NiGa3 (space group P42/mnm, #136) by HSE06 => electronic DOS in a window of about ±0.4 eV centered on the Fermi energy 0.333 states/eV per atom